DFT results

Formula, Space group, Method, Result
C17H10N4O5, C2/c, r²SCAN+rVV10, hole mass mh at 14 degrees from [101] 7.4 m_0; hole effective mass along the b axis 19 m_0; hole mass mh at 10 degrees from [10−1] 21 m_0
TiNbO4, Cm, r²SCAN+U, shear elastic modulus 95.9 GPa; Young's modulus 251 GPa; lateral contraction ratio ν 0.31; D_calc 5.05 g cm⁻³; bulk modulus −V(∂P/∂V) 216 GPa; universal anisotropy index A^U 0.91
LiSrCoF6, P21/c, r²SCAN+U shifted to the HSE06 gap, "E_onset (direct absorption, α = 1/μm) 4.34 eV; computed E_onset − Eg 0.02 eV; E_onset (direct absorption, α = 10/μm) 5.19 eV; direct absorption coefficient at 589 nm 0.00 per μm; ideal solar cell efficiency η (thickness L = 0.5 μm, direct absorption) 0.0 %"
C18H17BrN2O2, P21, r²SCAN+rVV10, minimum C–Br interatomic distance 1.91 Å